Computed values

Calculations on the aqueous oxidation of the Si-Si bond of Si(OH)-Si at a corner of a ten-atom cage cut from silicon and capped with H, as on a (111) face (a cluster model of silicon) by peracetic acid (3 additional explicit water molecules, 1 M etchant, stepwise oxidation) with LC-ωPBE-D3(BJ)/SMD//B3LYP-D4 (remark: this method missed its lab check) yield a Gibbs energy barrier at 25 °C (largest rise from the reactants or any minimum reached first) of 110.2 kJ/mol and a log10 of the Eyring rate per bond in s⁻¹ (25 °C, 1 mol/L of etchant) of -6.5.
Calculations on HF-mediated Si–N bond cleavage in the Si(NHSiH3)(NH2)2-NHSiH3 cluster model of SiN_x in water (1 M etchant, 3 more waters treated explicitly, associative channel, distinct from the lowest-lying path found) with ωB97M-V/C-PCM//B3LYP-D4 (remark: this method missed its lab check; ωB97M-V's Si-N barriers are far below those from measured etch rates) yield a Gibbs energy barrier at 25 °C (largest rise from the reactants or any minimum reached first) of 70.4 kJ/mol.